[r2SCAN meta-GGA] C at the Ir/SiO2 coincidence phase boundary, (111) plane of Ir against the O-terminated (0001) plane of α-quartz SiO2, one solute atom per 0.83 nm², matched at 13:4 surface cells, rotated by 13.9°, SiO2 strained by -0.4% and -0.4% (remark: not checked against measurements; an idealized interface, with no sites tried inside the SiO2; the partner has distorted; may depend strongly on the coverage): minimum segregation energy over all sites, relative to an interstitial site in bulk Ir (negative if bound) = -2.87 eV